Calculations on Cd2InPN4 in Pmn21 with PET-OMat-S (machine-learned potential) yield a formation energy of -0.1 eV per atom.